DFT results

crystal & symmetry & system & theory & smallest direct gap among the calculated k-points [eV] \\
\hline
PtS$_{0.229}$Se$_{1.771}$ & P$\bar{3}$m1 & random-alloy phase & DFT-HSE06 & 0.97 \\